First-principles data

Formula; Functional; Remark; Adsorption energy relative to the free atom (negative = bound) [eV]
Mn/Cu(100) (single adatom); RPBE; the same calculation in r2SCAN+rVV10 missed its lab check on metal adatoms; -2.152